First-principles data

Q: What does TASK give for an N dangling bond (backed by two Si) with S in place of the N near the interface of SiO2 on Si3N4 (4.4 Å from interface 1 on the amorphous Si3N4 side) (remark: one site in one model; shallow levels aren't counted)?
A: The only stable charge state within the gap of amorphous Si3N4 is 0.00 e.

Task: estimate the r²SCAN ΔSCF on r²SCAN+rVV10 geometries result for an N atom (bonded to 2 C and Hf; one of 2 alike) of intact adsorbed HfCp(NMe2)3 on hydroxylated anatase TiO2(001) surface (4.7 terminal OH/nm²) (0.78 nm⁻² coverage) (remark: its lab check passed, but had no case like this; the real surface's full reconstruction is left out; at best metastable, as a reacted form is lower).
Answer: N 1s binding energy (referenced to the vacuum level of the adsorbate-free surface, calibrated to one measured line) 402.94 eV

Task: estimate the r2SCAN result for an O atom (bonded to 2 In and 1 Ga; 2.38 Å from the defect) at interstitial H (charge -1; as H on metal; nearest metals Ga at 1.7 Å, In at 1.8 Å, Ga at 2.7 Å, In at 3.1 Å and Ga at 3.3 Å) in In-Ga-O in the amorphous phase (In:Ga at. ratio 1:1) (remark: not checked against measurements; a learned potential made the glass; usually not the lowest form at this charge; includes a lasting rearrangement of the glass; without the cell's charged background, about 0.2 eV higher per unit of positive charge; with the core hole its sign may differ).
Answer: O 1s binding energy shift without final-state effects, relative to the O average in the defect-free film -0.36 eV and O 1s BE shift (initial state only, same atom, defective minus pristine) -0.20 eV

Task: estimate the r²SCAN-D4/SMD//B3LYP-D4 result for the aqueous cleavage of the Si-O bond of Si(OH)2-O in the ring Si(OH)2O(SiH2O)4 (a cluster model of SiO2) by OH⁻ with N(CH3)4⁺ (microsolvated by 3 additional H2O, c(preassociated etchant) = 1 mol/L, associative path) (remark: this method missed its lab check).
Answer: Gibbs energy change ΔG for forming the prereaction complex from the separated reactants at 25 °C -37.6 kJ/mol, Gibbs free energy of the first transition state (Si-O bond formation and H transfer) relative to the separated reactants at 25 °C 26.2 kJ/mol, ΔG of the adduct intermediate with respect to the separate reactants at 25 °C -11.2 kJ/mol, ΔG of TS2 vs. separated reactants (Si–O cleavage, 25 °C) 9.4 kJ/mol and free energy of the product complex with respect to the isolated reactants at 25 °C -38.4 kJ/mol

Task: estimate the r2SCAN result for a pair made of a Sr substitutional on Zr and an O vacancy in baddeleyite (ZrO2) (charge -2, on the O site with 3 Zr at 2.05 to 2.16 Å, atom: Sr with 6 O at 2.30 to 2.56 Å, part of the defect) (remark: the vacancy's electrons may be shared out unevenly).
Answer: net Bader charge on Sr in the ground state 1.52 e

Q: What does r²SCAN+rVV10 on rescaled rev-vdW-DF2 geometries give for Ag_Mo in Mo(111) (site depth 2.5 Å) (remark: the same calculation in rev-vdW-DF2 missed its lab check on pure metals)?
A: The ΔE_sub (Ag from Ag(s), Mo to Mo(s)) is 2.39 eV and the segregation energy ΔE_seg referenced to a like site 5.2 Å beneath the surface (negative values favour this site) is 0.04 eV.

Task: estimate the r²SCAN+rVV10 result for the reaction O-Sn(NMe2)3* + O → O-SnO(NMe2)2* + NMe2 (ligand's substitution by a radical; following O-H* + Sn(NMe2)4 → O-Sn(NMe2)3* + HNMe2; the grafted Sn is bonded to one O and one OH of the surface) on hydroxylated rutile SnO2(110), with 4.7 terminal OH and 4.7 bridging OH per nm² (1.29 nm² cell) (remark: sensitive to the slab's thickness; the starting surface has a lower form).
Answer: interatomic distance of the newly created Sn-O bond in the reaction product 1.90 Å

Q: What does harmonic transition-state theory on rev-vdW-DF2 give for the reaction Rh(CH2CHCH2)(CO)2* → Rh(CH2CHCH2)(CO)* + CO* on Si-terminated MnP-type RhSi(011) (axes b < a < c) precovered with 12.6 H per nm² (surface cell area 1.58 nm²) (remark: this method missed its lab check on clean surfaces' barriers; the surface itself rearranges; the layer rearranges into a higher form than its reference, and a lower one may exist; no saddle was found on the path; may be too fast, as any rise to the separated fragments isn't counted)?
A: The log10 of the reactive sticking coefficient at 300 °C, neglecting site blocking by the layer is -2.7.